Calculated properties

BaHgO$_{2}$ [P6$_{3}$/mmc]
functional: r²SCAN
net spin moment: 0.00 μB per atom

SnReF$_{8}$ [P4/mmm]
functional: r2SCAN+rVV10
net spin moment: 0.00 μB per atom

K$_{2}$FeIO$_{6}$ [R$\bar{3}$m]
functional: r2SCAN+U
net spin moment: 0.00 μB per atom

HoHg [Pm$\bar{3}$m]
functional: r²SCAN
remark: 4f moments left out
net spin moment: 0.00 μB per atom

Hg2InF5 [C2/m]
functional: HSE
net spin moment: 0.00 μB per atom

CaZrMoO$_{6}$ [P2$_{1}$2$_{1}$2]
functional: GGA-PBE
net spin moment: 0.00 μB per atom

Cs$_{3}$Rb$_{3}$Y$_{2}$F$_{12}$ [R3]
functional: r²SCAN
net spin moment: 0.00 μB per atom

Na$_{2}$SnP$_{4}$O$_{12}$ [P4/n]
functional: r²SCAN
net spin moment: 0.00 μB per atom

Tl$_{2}$HfCl$_{6}$ [Fm$\bar{3}$m]
functional: r2SCAN+rVV10
net spin moment: 0.00 μB per atom

Lu2CS [R-3m]
functional: HSE
net spin moment: 0.00 μB per atom

Li$_{7}$Si$_{2}$ [P$\bar{3}$m1]
functional: HSE
net spin moment: 0.00 μB per atom

RbNbO$_{3}$ [I$\bar{4}$3m]
functional: r2SCAN+rVV10
net spin moment: 0.00 μB per atom

AgBeP [F-43m]
functional: r2SCAN+rVV10
net spin moment: 0.00 μB per atom

LiAgBa$_{2}$O$_{4}$ [P4/mmm]
functional: r2SCAN+rVV10
net spin moment: 0.00 μB per atom

Sc4MgH6 [I4/mmm]
functional: r²SCAN
net spin moment: 0.00 μB per atom

Mn$_{2}$P$_{3}$ [Pcca]
functional: r²SCAN
remark: the magnetic order is undecided
net spin moment: 0.00 μB per atom

CrTeBr [Pmmn]
functional: r2SCAN+rVV10
remark: the magnetic order is undecided
net spin moment: 1.02 μB per atom

YbZrF$_{6}$ [Fm$\bar{3}$m]
functional: PBE0
net spin moment: 0.00 μB per atom

KPt$_{3}$AlO$_{8}$ [R$\bar{3}$m]
functional: r²SCAN
net spin moment: 0.00 μB per atom

MnBO3 [R-3]
functional: GGA-PBE
net spin moment: 0.20 μB per atom

KEuGeS$_{4}$ [P2$_{1}$]
functional: r2SCAN+rVV10
remark: the magnetic order is undecided
net spin moment: 0.86 μB per atom

LiBO$_{2}$ [Pna2$_{1}$]
functional: HSE
net spin moment: 0.00 μB per atom

Ba$_{3}$W$_{2}$O$_{9}$ [R$\bar{3}$c]
functional: r²SCAN
net spin moment: 0.00 μB per atom

NiGaO(AsO4) [C2/c]
functional: HSE
net spin moment: 0.00 μB per atom